Relaxed structures from a DFT study of the aqueous cleavage of the Sc-O bond of Sc(OH)F(H2O)-OSc(OH)2(H2O) (a cluster model of Sc2O3) by HF; 3 further explicit waters

They can include metastable forms and fragments. Learned potentials proposed many of the starting structures.

An intermediate (2 F, 14 H, 9 O and 2 Sc atoms, singlet), relaxed in B3LYP-D4 in a continuum of water:
27
pbc="F F F"
O -0.283 -2.459 1.81
Sc 0.116 -0.601 1.295
O 1.962 -0.765 0.473
O 0.34 1.599 1.309
O -0.826 -0.482 -0.55
Sc -0.457 0.766 -2.255
O 0.928 -0.266 3.398
O 1.645 0.078 -1.935
F 0.229 1.679 -3.859
F -2.367 0.863 -2.685
O -0.285 2.384 -1.018
O -1.883 -0.018 2.279
O -0.509 -1.174 -3.514
H -0.671 -2.812 2.621
H 2.439 -1.606 0.507
H -0.115 2.128 1.98
H 2.349 0.704 -2.161
H 1.582 0.441 3.521
H -1.282 -1.749 -3.399
H 1.844 -0.265 -0.992
H -1.702 -0.893 -0.576
H -2.571 -0.702 2.296
H 0.194 3.169 -1.316
H -2.32 0.785 1.954
H 1.292 -1.041 3.855
H 0.261 -1.759 -3.422
H 0.089 1.996 0.385

The products' complex (2 F, 14 H, 9 O and 2 Sc atoms, singlet), relaxed in B3LYP-D4 in a continuum of water:
27
pbc="F F F"
O -1.794 -0.023 -1.059
Sc -1.583 1.617 0.093
O -3.359 1.029 1.335
O -0.454 1.348 1.728
O 0.181 2.184 -1.004
Sc 2.225 -1.177 -0.253
O -2.603 3.256 -0.32
O 2.258 0.824 -0.593
F 3.789 -1.289 0.907
F 3.094 -1.825 -1.881
O 0.337 -1.416 -1.378
O 1.808 -3.349 0.373
O 0.879 -0.847 1.476
H -2.58 -0.582 -0.987
H -4.242 1.066 0.934
H 0.348 0.012 1.611
H -0.72 1.554 2.634
H -2.344 3.896 -0.997
H 1.055 1.631 -0.85
H 2.927 1.372 -0.159
H 0.322 -1.576 1.786
H 0.415 -1.596 -2.326
H -0.523 -0.873 -1.25
H 1.198 -3.852 -0.191
H 0.112 2.351 -1.956
H 2.578 -3.925 0.501
H -3.325 0.192 1.826

The reactants' complex (2 F, 14 H, 9 O and 2 Sc atoms, singlet), relaxed in B3LYP-D4 in a continuum of water:
27
pbc="F F F"
O 1.364 2.505 0.575
Sc 2.054 0.452 0.148
O 1.566 0.816 -1.753
O 3.855 0.656 0.856
O 0.416 -0.107 1.316
Sc -1.548 0.174 0.625
O -0.859 -0.294 -1.467
O -3.556 0.259 -0.37
F -2.492 0.187 2.311
F 0.029 -2.737 -1.078
O 2.179 -1.695 -0.264
O -1.737 -2.073 0.623
O -1.168 2.123 0.309
H 0.343 2.487 0.498
H 1.58 1.722 -2.093
H 1.566 2.847 1.46
H 4.614 1.141 0.504
H -0.558 -1.241 -1.5
H -3.598 0.125 -1.331
H -4.291 -0.254 0.003
H -1.806 2.835 0.449
H 1.338 -2.155 -0.605
H 2.92 -2.028 -0.794
H -1.67 -2.518 1.481
H 0.527 -0.959 1.764
H -1.041 -2.484 0.022
H -0.027 0.215 -1.691
